First-principles data

Task: estimate the r2SCAN result for Mo3ReBe8 (P3m1).
Answer: unscreened plasma energy of free electrons 4.04 eV, least unscreened plasma energy over polarisations 3.80 eV, lowest plasmon 8.29 eV, sunlight absorbed by an opaque piece 40 %, daylight through a 10 nm film 15 % and width of hyperbolic range 0.00 eV

Q: What does r2SCAN give for BaCu5ZnP2 (P4/mmm)?
A: The plasma frequency is 4.50 eV, the rms Fermi velocity is 7.85 ×10⁵ m/s, the resistivity times mean free path is 20.0 ×10⁻¹⁶ Ω m², the lowest plasma frequency is 3.51 eV, the highest plasma frequency is 4.92 eV and the resistivity times mean free path along best axis is 16.6 ×10⁻¹⁶ Ω m².

Task: estimate the r2SCAN result for SrP5 (P2_1/m).
Answer: width of hyperbolic range 0.24 eV and mean interband ε2 from 800 to 2500 nm 3.1

Task: estimate the r2SCAN result for Sr2Pt4P3 (I-4m2).
Answer: field gradient Vzz (Sr) 2.09 ×10²¹ V/m², field gradient's asymmetry (Sr) 0.63, quadrupole coupling size (Sr) 15.4 MHz and highest NQR line (Sr) 2.48 MHz

Q: What does r2SCAN give for Ba3Mg2 (P-3m1)?
A: The resistivity times mean free path along worst axis is 29.5 ×10⁻¹⁶ Ω m² and the spin polarisation of current is 19 %.

Task: estimate the r2SCAN result for Zr2NiPdCu2Al2 (P-4m2).
Answer: plasma frequency 3.50 eV, rms Fermi velocity 4.39 ×10⁵ m/s, resistivity times mean free path 18.4 ×10⁻¹⁶ Ω m², lowest plasma frequency 3.44 eV, highest plasma frequency 3.52 eV and resistivity times mean free path along best axis 18.1 ×10⁻¹⁶ Ω m²

Task: estimate the r2SCAN+rVV10 result for CsRbGd2S4 (P-6m2).
Answer: electron mass (in the ab plane) 0.57 m_e and electron mass (along c) 0.70 m_e

Q: What does HSE06 give for Sn3GeSe4 (P2/c)?
A: The computed band gap is 0.00 eV.

Q: What does r2SCAN+rVV10 give for K3Sr3GaSb4 (P6_3mc)?
A: The quadrupole coupling size (Sr) is 19.4 MHz, the highest NQR line (Sr) is 3.04 MHz, the field gradient Vzz (Ga) is 2.15 ×10²¹ V/m², the field gradient's asymmetry (Ga) is 0.00, the quadrupole coupling size (Ga) is 8.90 MHz and the highest NQR line (Ga) is 4.45 MHz.

Task: estimate the r2SCAN result for Ba2Zn4SnSi3 (P4mm).
Answer: bulk modulus 61 GPa

Q: What does r2SCAN give for Ni15Al4As (P4/mmm)?
A: The elastic constant (C11) is 286 GPa, the elastic constant (C12) is 164 GPa, the elastic constant (C13) is 160 GPa, the elastic constant (C33) is 289 GPa, the elastic constant (C44) is 136 GPa and the elastic constant (C66) is 144 GPa.

Q: What does r2SCAN give for CaCuF6 (P-1)?
A: The bulk over shear modulus is 2.58, the longitudinal sound speed is 4.23 km/s, the transverse sound speed is 2.14 km/s, the mean sound speed is 2.40 km/s, the Debye temperature is 307 K and the minimum lattice thermal conductivity is 0.87 W/(m K).